DFT results

- AgAl3 (C2/m), initial symmetry P-1: r2SCAN density of states within about 0.2 eV of the Fermi level 0.340 states/eV per atom
- FePdNiPt (P4/mmm), under biaxial strain of +2.4% in the (001) plane, other dimensions fixed: PBEsol density of states within about 0.2 eV of the Fermi level 0.944 states/eV per atom, spin polarisation near the Fermi level -57.72 %, largest spin moment on one atom 3.145 μB, mean in-plane stress, positive in tension 10.51 GPa